Crystal & System & Theory & Remark & Result \\
\hline
HfO$_{2}$ (amorphous, bare surface) & HfCl4 adsorbed on a full inhibitor layer of aniline (bound by aniline → C6H6N* + H*; 1.7 per nm²), less one molecule per cell,, 10 Pa gas pressure, 1.19 nm² cell & transition-state theory on ωB97M-V//r2SCAN+rVV10 & not checked against measurements; one patch of a glass that a learned potential made; the reference layer relaxed to a lower form; with estimated vibrations & common logarithm of the fraction of sites occupied by the intact molecule at equilibrium at 250 °C, disregarding reactions 0.0 \\
bare TiN(100) & reaction [C4H9S]* + AlHMe2 → Me* + [C4H9S]AlHMe (AlHMe2 = hydridodimethylaluminium) at a full inhibitor layer of butanethiol (bound by BuSH → C4H9S* + ½ H2; 5.6 per nm²), 1.78 nm² cell, gas at 10 Pa & transition-state theory on rev-vdW-DF2//r2SCAN+rVV10 & not checked against measurements; from a constrained structure, not a true saddle; other bonds change too; the reference layer relaxed to a lower form; the top may be a constrained point on the way into the layer; with estimated vibrations & log10 of the reaction probability at 250 °C -14.6 \\